Computed values

A two-dimensional crystal of Ge2PtS3Se3 (+2% biaxial strain in its plane) was studied in MACE-MPA-0+D3(BJ) (machine-learned potential), where its E(ε) − E(0) equals 8.807 meV/atom and its mean in-plane 2D stress (positive = tensile) equals 1.880 N/m.